PBEsol gives orthorhombic Mg-Hf-Ag compound MgHfAg₄ (space group No. 65) a density of states within about 0.4 eV of the Fermi energy of 0.375 states/eV per atom and a max. Γ phonon freq. (computed cell) of 239.8 1/cm.